DFT results

* orthorhombic MoReVNbB₄ (Amm2), (2,2) superlattice: r²SCAN density of states within about 0.4 eV of the Fermi level 0.411 states/eV per atom
* monoclinic Pd₄Mn₂SiGe (C2/m), (2,2) superlattice: PBEsol density of states within about 0.4 eV of the Fermi level 0.443 states/eV per atom, spin polarisation near the Fermi level -23.33 %, largest spin moment on one atom 3.786 μB
* trigonal GaAl₄Co₄Ge (P3̄m1), (2,2) superlattice: PBEsol density of states within about 0.4 eV of the Fermi level 0.686 states/eV per atom
* tetragonal BiGd₄SbO₄ (P4/mmm), (1,1) superlattice: optB88-vdW+U density of states within about 0.4 eV of the Fermi level 0.138 states/eV per atom, spin polarisation near the Fermi level -0.74 %, largest spin moment on one atom 6.843 μB
* monoclinic Cu₂ScZrSi₂ (P2₁/m), (1,1) superlattice: PBEsol density of states within about 0.4 eV of the Fermi level 0.473 states/eV per atom
* hexagonal SnCu₂Sb (P6̄m2): MGGAC density of states within about 0.4 eV of the Fermi level 0.357 states/eV per atom
* XA-type CoFe₂Si: LDA density of states within about 0.4 eV of the Fermi level 0.742 states/eV per atom, spin polarisation near the Fermi level -10.47 %, largest spin moment on one atom 2.526 μB
* tetragonal AuCuRh₂Ta₂ (P4mm), (1,1) superlattice: mBEEF density of states within about 0.4 eV of the Fermi level 0.568 states/eV per atom
* orthorhombic PtIrSi₂ (Pmc2₁), (1,1) superlattice: PBEsol density of states within about 0.4 eV of the Fermi level 0.164 states/eV per atom
* TaVNi6 (Pmm2), 1 + 1 superlattice: TM density of states within about 0.4 eV of the Fermi level 0.767 states/eV per atom
* FeRuP2 (Imm2): r²SCAN density of states within about 0.4 eV of the Fermi level 0.517 states/eV per atom
* YScAu2Cd2 (P4mm), 2 + 2 superlattice: PBEsol density of states within about 0.4 eV of the Fermi level 0.495 states/eV per atom
* tetragonal AgZr₄ (I4/mmm): r²SCAN density of states within about 0.4 eV of the Fermi level 0.956 states/eV per atom
* monoclinic Pd₂Cu₂Ni₃Mo (Pm), (2,2) superlattice: HISS density of states within about 0.4 eV of the Fermi level 0.472 states/eV per atom
* orthorhombic ordered YSi₀.₅Ge₀.₅ (Amm2), (1,1) superlattice: LDA density of states within about 0.4 eV of the Fermi level 0.540 states/eV per atom
* rhombohedral IrAlTa₃Zr₃ (R32), (2,2) superlattice: PBEsol density of states within about 0.4 eV of the Fermi level 0.814 states/eV per atom
* LaCoSiP (P4/nmm): r²SCAN density of states within about 0.4 eV of the Fermi level 0.422 states/eV per atom, spin polarisation near the Fermi level 17.45 %, largest spin moment on one atom 0.670 μB
* orthorhombic Sc₃PS₂ (Immm): PBEsol density of states within about 0.4 eV of the Fermi level 0.414 states/eV per atom
* hexagonal CoCrSi (P6₃/mmc): LDA density of states within about 0.4 eV of the Fermi level 1.325 states/eV per atom, largest spin moment on one atom 0.001 μB
* MgCoPtSi2 (C2/m), 1 + 1 superlattice: SCAN density of states within about 0.4 eV of the Fermi level 0.467 states/eV per atom
* tetragonal AlGa₃Ba (I4mm): SCAN density of states within about 0.4 eV of the Fermi level 0.281 states/eV per atom
* monoclinic MoNbTaZrS₈ (Cm), (1,1) superlattice: rev-vdW-DF2 density of states within about 0.4 eV of the Fermi level 0.544 states/eV per atom
* cubic Ga₄LaCa (F4̄3m): r2SCAN+SOC density of states within about 0.4 eV of the Fermi level 0.497 states/eV per atom
* orthorhombic Al₂Cu₂Co (Imm2): PBEsol density of states within about 0.4 eV of the Fermi level 0.496 states/eV per atom